Simulation summary

PBEsol predicts that cadmium ejected from its lattice site in GaAs under an applied strain of −2.5% has a pair relaxation volume ΔV_rel of -11.9 Å3.